First-principles data

We ran HSE06 hybrid DFT on Nb$_3$WMo$_4$ [P4/mmm] and found that its min. optical phonon freq. at Γ (imag. as negative) is 59.76 cm-1.